Computed values

At the DFT-HSE06 level, rutile tin(IV) oxide shows a formation energy of -1.68 eV atom⁻¹. As measured, it has a formation enthalpy of -580.7 kJ/mol, or -2.006 eV/atom (tetragonal, 298 K).